DFT results

[r2SCAN] RuOsTe2Se2 (C2): average distance from Os to its 6 nearest neighbors = 2.566 Å, average distance from Ru to its 6 nearest neighbors = 2.564 Å